amorphous SiO₂ surface carrying 4.1 × 10¹⁴ OH/cm², band of the bend of OH bonded to Si (the higher in wavenumber of 2 such; one mode per cell) at the reacting site after the step O-H* + O-Ru(C5H5)* → (O)2Ru* + CpH (earlier: RuCp2 binds at O-H and loses Cp as CpH), 1.5 nm² per periodic cell by DFT-PBEsol (remark: not checked against measurements; one small patch, and a learned potential made the glass; the product may have lower forms) => infrared intensity (per cell, field normal to the surface) 2.4 km/mol